Simulation summary

## rock salt NaBr [Fm3̄m], biaxial ε∥ = -3.6%, (001) plane
HSE06@PBE results
calculated smallest direct gap: 5.481 eV
measured: unstrained NaBr (NaCl structure, Fm-3m): band gap 7.5 eV (approximate value)

## Sr₂NiTeO₆ [I4/m]
PW91+U results
remark: not the ground state
magnetic moment: 0.2 μ_B/atom